LuAl2 (Fd-3m, cubic), randomly distributed Al vacancies, 5.9 defects per 100 lattice sites, i.e. 9% of the Al sublattice by PBEsol -> minimum Lu–Lu nearest-neighbor distance 3.20 Å, closest Lu···Al contact 3.09 Å, minimum Al–Al nearest-neighbor distance 2.62 Å